First-principles data

LC-ωPBE-D3(BJ)/SMD//B3LYP-D4 run on HF2⁻-mediated Ge–O cleavage of Ge(OH)F2-OSiH3, a cluster model of oxidized SiGe, in aqueous solution, associative pathway, 3 additional explicit waters, etchant concentration 1 mol/L (remark: this method missed its lab check; in ωB97M-V/SMD it lies below a neighboring minimum, so is no barrier from that side) finished: activation free energy ΔG‡ from the isolated reactants to TS1 at 25 °C (H transfer with formation of the Ge-F bond) = 23.8 kJ/mol, ΔG(separated reactants → H-transfer TS3) at 25 °C = -35.0 kJ/mol
HSE06 run on hexagonal La2O3 [P-3m1], Ti substituting for La (Ti_La), charge +2, spin 1/2, about Cs symmetry, nucleus: O with 1 Ti at 1.83 Å and 3 La at 2.57 to 2.79 Å, 2.97 Å from the atom with the most spin, mean of 2 alike finished: isotropic ¹⁷O hyperfine constant A_iso = -5.23 MHz, anisotropic ¹⁷O hyperfine coupling constant b (A∥ = a + 2b) = -5.38 MHz, e²qQ/h for ¹⁷O = -0.95 MHz, asymmetry of the EFG tensor = 0.60, spin density integrated over the atom's Voronoi cell = 0.029 electrons, integrated s spin density inside the atomic PAW sphere = 0.001 electrons